| Formula | Symmetry | Case | Functional | Volume [Å³ per atom] |
|---|---|---|---|---|
| Li2MgSiSSe3 | #8 | - | SCAN+rVV10 | 22 |
| BiZnI | #63 | - | r2SCAN+D3(BJ) | 36 |
| A15 Mo3Sn | Pm-3n | +0.8% biaxial strain in the (110) plane | DFT (PBEsol) | 16 |
| PtRhZr | #194 | - | DFT (PBEsol) | 16 |